First-principles data

formula  system  functional  remark  reaction energy with each species adsorbed separately [eV]
reaction cyclo[C(C(C)(CH2))CCC(CH2)CHCH]* → cyclo[C(CC)CCC(CH2)CHCH]* + CH2* on Ru(10-15)  -  rev-vdW-DF2  not checked against measurements  0.33
elementary step SiF$_{2}$* → SiF* + F* on O-covered Mo(110) with 10.7 preadsorbed O atoms per nm²  1.12 nm² surface supercell  RPBE//rev-vdW-DF2  not checked against measurements; the layer rearranges into a higher form than its reference, and a lower one may exist; the layer has a lower arrangement that the search missed  -0.25